Computed values

## clean Ru(0001), C atom (in CO; bonded to O, and to 3 Ru of the surface) of the adsorbed product of the step Ru(dmbd)(CO)3 → Ru(dmbd)(CO)2* + CO* (dmbd = 2,3-dimethylbutadiene), coverage 0.99 per nm²
PBEsol ΔSCF on r²SCAN+rVV10 geometries results
remark: its lab check passed, but had no case like this; the product may have lower forms
C 1s XPS peak position on a Fermi-referenced binding-energy scale calibrated with one measured line: 285.15 eV

## Ti-site co-substituted SrTiO3 perovskite (1 Al + 1 Nb, 8-f.u. cell), lowest arrangement found, stress-free, space group Pm, pseudocubic axes a ≤ b ≤ c, single domain at 0 K and fixed strain
LDA results
remark: the same calculation in r2SCAN+rVV10 missed its lab check; the cell is polar, so this may be a frozen ferroelectric's response; omits the quantum motion that keeps real SrTiO3 non-polar
effective dielectric constant along the c axis over a ±1 MV/cm field range: 126
P_ind along c (E = 1 MV/cm): 11.10 μC/cm2
charged energy density for a c-axis field of 1 MV/cm: 4.62 J/cm³

## SiH3N(CH3)2_ad → SiH2N(CH3)2_ad + H_ad on RhSi(011) (MnP-type, Si-terminated, axes b < a < c)
harmonic transition-state theory on optB88-vdW//rev-vdW-DF2 results
remark: the same calculation in rev-vdW-DF2 missed its lab check on barriers; it probably has a faster way to split
log10 k_fwd (s⁻¹) at 200 °C: 12.7
log10 k_fwd (s⁻¹) at 300 °C: 12.8
log10 k_fwd (s⁻¹) at 400 °C: 12.8
log10 of the reverse rate constant in s⁻¹ at 300 °C, per site at unit coverages: 5.4
base-10 logarithm of the reactive sticking coefficient at 300 °C: 0.0

## Si2N2O (Cmc21), Cu on Si's site, charge -1, spin 1, about C1 symmetry, nucleus: Si with 1 O at 1.64 Å and 3 N at 1.69 to 1.74 Å, 3.08 Å from the atom with the most spin
HSE06 results
remark: the isotropic part lacks core polarization
²⁹Si Fermi contact term: -2.81 MHz
²⁹Si anisotropic HFCC A_aniso (A∥ = A_iso + 2A_aniso): -0.95 MHz

## a-In–Ga–Zn–O with cation ratio In:Ga:Zn = 4:2:3, O atom (bonded to 2 Ga and 1 Zn; 3.22 Å from the defect) at interstitial H (charge -1; as a hydroxyl; nearest metals Zn at 2.5 Å, Zn at 2.5 Å, In at 2.6 Å, In at 2.9 Å and In at 3.0 Å)
LAK on r²SCAN geometries results
remark: such values missed their lab check; a learned potential made the glass; it may ionize in a larger cell; metals trap two of the electrons, and in HSE06 such forms are almost never as stable as charge +1
¹⁷O QCC (C_Q): 5.42 MHz

## fcc Cu(111) / 4 atomic planes of bcc Ta(110) / hcp Ru(0001) junction, listed from the bottom up, matched at 25:18:22 surface cells, strained by up to 1.4%, each crystal's close-packed rows turned from the last one's by 10° then 5°
r²SCAN results
remark: an idealized interface
Bader charge per area on the lower Cu (positive = electron loss): -3.9 e/nm²
tantalum net Bader charge per unit area: 9.2 e/nm²
upper ruthenium net Bader charge per unit area: -5.2 e/nm²

## H2 on Al/Ni-terminated NiAl(110) with 8.5 preadsorbed CH3 per nm², 0.94 nm² cell
rev-vdW-DF2 results
total net Bader charge summed over the adsorbate atoms: 0.00 e
work function change upon adsorption, ΔΦ: -0.01 eV
largest harmonic frequency of the adsorbed species: 4276 cm^-1

## OH⁻ formation from gaseous SiH3(OH) by electron-induced ion-pair dissociation, leaving SiH3⁺
B2GP-PLYP-D3(BJ)//ωB97X-D3(BJ) results
remark: not checked against measurements
Eth (thermochemical, 0 K): 11.48 eV

## (101)-oriented α-cristobalite SiO2 capped with 4.9 Cl atoms per nm² of surface, reaction Cl* + aniline → NHPh* + HCl, 1.63 nm² cell, gas at 10 Pa
transition-state theory on optB88-vdW//r²SCAN+rVV10 results
remark: r2SCAN+rVV10 missed its lab check on sticking probabilities
log10(r_net / s⁻¹) per site at 150 °C, competing reactions neglected: -8.8
log10(r_net / s⁻¹) per site at 250 °C, competing reactions neglected: -7.3
log10(r_net / s⁻¹) per site at 350 °C, competing reactions neglected: -6.4
log10(r_net / s⁻¹) per site at 450 °C, competing reactions neglected: -5.6

## gas-phase dissociation GaMe2(OSiH3)⁺ → GaMe2 + SiH3O⁺ (rearranged)
ωB97M-V//ωB97X-D3(BJ) results
remark: not checked against measurements
ΔE_diss(0 K): 1.85 eV

## N_O defect in amorphous Ga2O3, at an O site originally bonded to Ga at 1.84 Å, Ga at 1.84 Å, Ga at 1.91 Å
HSE06 results
remark: a learned potential made the glass; not checked against measurements, and a related check on crystals missed; the RPA puts such levels lower in energy; one site in one model; may include the glass's own relaxation
transition level ε(-1/+1) measured down from the CBM: 1.99 eV

## the gas-phase dissociation IrBr2 → IrBr + Br
PBE0-D3(BJ)//ωB97X-D3(BJ) results
remark: not checked against measurements; includes a large, rough spin-orbit shift
energy required to break the bond at T = 0 K: 3.49 eV

## parallel bilayer of PtSe2 on HfSe2 midway between AbC AbC and AbC BcA stacking, sites lettered from the bottom, anions in capitals, strained to a common lattice
optB86b-vdW results
remark: not checked against measurements; sensitive to the choice of valence shells
ΔE relative to AbC AbC stacking: 34.24 meV per unit cell
distance from the top atomic plane of the lower layer to the bottom atomic plane of the upper layer: 3.136 Å

## Rh2Zn11 (I-43m, cubic)
r²SCAN+rVV10//rev-vdW-DF2 results
remark: not checked against measurements
heat of formation at 298 K from harmonic phonons: -0.273 eV/atom

## bare InP(110), reaction H2S(g) → SH* + H* (dissociative adsorption; SH goes to the In atom and H to the P atom) at two top atoms that surface each other across a trough (bare In and bare P), 1.47 nm² cell
r²SCAN+rVV10 results
remark: its k-points omit Γ, so the gap may be too wide
energy of the slab's highest occupied state with respect to vacuum prior to reaction: -5.61 eV
energy of the slab's lowest unoccupied state relative to the vacuum level before reaction: -3.66 eV

## amorphous indium-zinc oxide (1:5 In:Zn), In atom (neighbours O at 2.08, 2.17, 2.18, 2.23, 2.26 and 2.31 Å; nearest metal Zn at 2.85 Å; 4.32 Å from the defect) at an O vacancy (charge +1; the missing O was bonded to 2 In and 2 Zn; nearest metals Zn at 2.0 Å, In at 2.3 Å, Zn at 2.5 Å, In at 2.9 Å and Zn at 3.3 Å)
LAK on r²SCAN geometries results
remark: a learned potential made the glass; it may ionize in a larger cell; this form is never the stable one in HSE06
spin-up minus spin-down s-electron count in the atomic PAW sphere: 0.006 electrons
np↑ − np↓ within the atomic PAW sphere: 0.001 electrons
l = 2 spin population in the atom's PAW augmentation sphere: 0.000 electrons